Calculated properties

[r2SCAN meta-GGA] CrO8P2 (space group C2/c), at a temperature of 600 K: phonon frequency below which 50% of the heat is carried = 91 cm⁻¹, phonon frequency below which 90% of the heat is carried = 299 cm⁻¹